{"compound": "Pt9AgCu2", "space_group": "P4/mmm, tetragonal", "method": "SOGGA", "density of states within about 0.4 eV of the Fermi energy [states/eV per atom]": 0.885}
{"compound": "MgLa2Al", "space_group": "P4/mmm, tetragonal", "method": "HSE06", "density of states within about 0.4 eV of the Fermi energy [states/eV per atom]": 0.629}
{"compound": "TaB2", "space_group": "P-3m1, trigonal", "system": "point defect Cu_Ta, 1-in-18 replacement", "method": "r²SCAN+SOC", "density of states within about 0.4 eV of the Fermi energy [states/eV per atom]": 0.277}
{"compound": "RuZn4", "space_group": "I4/m, tetragonal", "system": "point defect Al_Zn, 1-in-20 replacement", "method": "PBEsol", "density of states within about 0.4 eV of the Fermi energy [states/eV per atom]": 0.394}
{"compound": "Zr2AuAl2", "space_group": "C2/m, monoclinic", "system": "point defect Pd_Au, x_Pd = 8.33%", "method": "r2SCAN", "density of states within about 0.4 eV of the Fermi energy [states/eV per atom]": 0.578}
{"compound": "W2NCl8", "space_group": "P-1, triclinic", "system": "point defect F_Cl (site 4 of 4), 1-in-24 replacement", "method": "HSE06", "density of states within about 0.4 eV of the Fermi energy [states/eV per atom]": 0.248}
{"compound": "Sn6GeSi3", "space_group": "P1, triclinic", "method": "OFR2", "density of states within about 0.4 eV of the Fermi energy [states/eV per atom]": 0.140}
{"compound": "ScPt2", "space_group": "Fddd", "method": "r2SCAN", "density of states within about 0.4 eV of the Fermi energy [states/eV per atom]": 0.334}
{"compound": "Hf4RhZn", "space_group": "P4/mmm, tetragonal", "system": "point defect Nb_Hf (13-fold site), 1-in-16 replacement", "method": "r²SCAN+D3(BJ)", "density of states within about 0.4 eV of the Fermi energy [states/eV per atom]": 0.592}
{"compound": "NbB3", "space_group": "C2/c, monoclinic", "method": "SCAN", "density of states within about 0.4 eV of the Fermi energy [states/eV per atom]": 0.236}
{"compound": "Mg12In3Bi", "space_group": "P4/mmm, tetragonal", "system": "neutral point defect Bi_Mg (site 5 of 5), 32 atoms per supercell", "method": "PBEsol", "remark": "doubtful", "density of states within about 0.4 eV of the Fermi energy [states/eV per atom]": 0.387}
{"compound": "NbO-type WN", "system": "point defect C_N, 1-in-12 replacement", "method": "HSE12", "density of states within about 0.4 eV of the Fermi energy [states/eV per atom]": 0.198}
{"compound": "FeAl3Si2", "space_group": "Pbcn", "system": "Zn substituting for Al (10-fold site), 1 in 12", "method": "vdW-DF-C09", "density of states within about 0.4 eV of the Fermi energy [states/eV per atom]": 0.273}
{"compound": "Ti6CuTe2", "space_group": "P-62m", "method": "r2SCAN", "density of states within about 0.4 eV of the Fermi energy [states/eV per atom]": 0.758}
{"compound": "Hf4RuCo", "space_group": "P4/mmm, tetragonal", "method": "r2SCAN", "density of states within about 0.4 eV of the Fermi energy [states/eV per atom]": 0.883, "spin polarization P close to the Fermi level [%]": -3.37, "largest local magnetic moment (spin contribution) [Bohr magnetons]": 1.422}
{"compound": "La2MnIr4As3", "space_group": "C222", "method": "MS1", "remark": "not the ground state", "density of states within about 0.4 eV of the Fermi energy [states/eV per atom]": 0.509, "spin polarization P close to the Fermi level [%]": -11.12, "largest local magnetic moment (spin contribution) [Bohr magnetons]": 3.667}
{"compound": "Y2Zn3Ge", "space_group": "Fmmm, orthorhombic", "system": "neutral point defect Ne_i, 36 atoms per supercell", "method": "PBEsol", "density of states within about 0.4 eV of the Fermi energy [states/eV per atom]": 0.469}
{"compound": "Ba3Zn2Sn3Pb", "space_group": "Cm, monoclinic", "method": "PBEsol", "density of states within about 0.4 eV of the Fermi energy [states/eV per atom]": 0.356, "ΔH_mix relative to Ba3Zn2Sn4 (C2/m) and Ba3Zn2Pb4 (C2/m) [meV per atom]": 6.118}
{"compound": "ThSi2-type YSi2", "space_group": "I41/amd", "system": "Ga substituting for Si, 1 in 36", "method": "optB88-vdW", "density of states within about 0.4 eV of the Fermi energy [states/eV per atom]": 0.428}
{"compound": "NbNiCuAl", "space_group": "F-43m, cubic", "system": "neutral point defect V_Nb, 32 atoms per supercell", "method": "HSE06", "density of states within about 0.4 eV of the Fermi energy [states/eV per atom]": 0.245}
{"compound": "Zr3TiWSi3", "space_group": "P-6c2, hexagonal", "system": "point defect Nb_Ti, 1-in-4 replacement", "method": "r2SCAN", "density of states within about 0.4 eV of the Fermi energy [states/eV per atom]": 0.550}
{"compound": "Zr5TiZn6", "space_group": "Cmmm, orthorhombic", "system": "neutral point defect V_Zn (next to 1 Ti, 6 Zn and 7 Zr), 36 atoms per supercell", "method": "r²SCAN+rVV10", "density of states within about 0.4 eV of the Fermi energy [states/eV per atom]": 0.606}
{"compound": "MgSc4In3", "space_group": "Pmma, orthorhombic", "method": "MS1", "density of states within about 0.4 eV of the Fermi energy [states/eV per atom]": 0.751}
{"compound": "FeRuCo4Ga8", "space_group": "P4/mmm, tetragonal", "method": "r2SCAN", "remark": "doubtful: two programs disagree under PBEsol", "density of states within about 0.4 eV of the Fermi energy [states/eV per atom]": 0.357, "largest local magnetic moment (spin contribution) [Bohr magnetons]": 1.896}
{"compound": "Ge5Se6", "space_group": "C2/m, monoclinic", "system": "point defect S_Se (site 1 of 2), x_S = 16.7%", "method": "HSE06", "density of states within about 0.4 eV of the Fermi energy [states/eV per atom]": 0.325}
{"compound": "Mg3PdAl3Ge2", "space_group": "P-62m, hexagonal", "system": "point defect As_Ge, x_As = 25%", "method": "PBEsol", "density of states within about 0.4 eV of the Fermi energy [states/eV per atom]": 0.222}
{"compound": "Hf3Co2Ni2Si5", "space_group": "Pmm2, orthorhombic", "system": "neutral point defect Si_Co (next to 2 Hf and 6 Si), 24 atoms per supercell", "method": "r2SCAN", "density of states within about 0.4 eV of the Fermi energy [states/eV per atom]": 0.212}
{"compound": "Pd3S", "space_group": "Cmcm, orthorhombic", "system": "point defect Bi_Pd (9-fold site), 1-in-24 replacement", "method": "HSE06", "density of states within about 0.4 eV of the Fermi energy [states/eV per atom]": 0.344}
{"compound": "VW2CN2", "space_group": "P3m1, trigonal", "system": "neutral point defect O_i, 24 atoms per supercell", "method": "PBEsol", "density of states within about 0.4 eV of the Fermi energy [states/eV per atom]": 0.359}
{"compound": "γ-Nb4N3", "space_group": "I4/mmm, tetragonal", "system": "point defect Mg_Nb (4-fold site), 1-in-20 replacement", "method": "HSE06", "density of states within about 0.4 eV of the Fermi energy [states/eV per atom]": 0.297}
{"compound": "Mg4La2PdAu", "space_group": "Amm2, orthorhombic", "method": "HSE06", "density of states within about 0.4 eV of the Fermi energy [states/eV per atom]": 0.489}
{"compound": "ZrTiPd2Cu2Al2", "space_group": "P-4m2, tetragonal", "method": "r2SCAN", "density of states within about 0.4 eV of the Fermi energy [states/eV per atom]": 0.429}